Calculated properties

Q: What does r2SCAN give for LaPt3Be2 [Imm2]?
A: The formation energy is -0.73 eV atom⁻¹.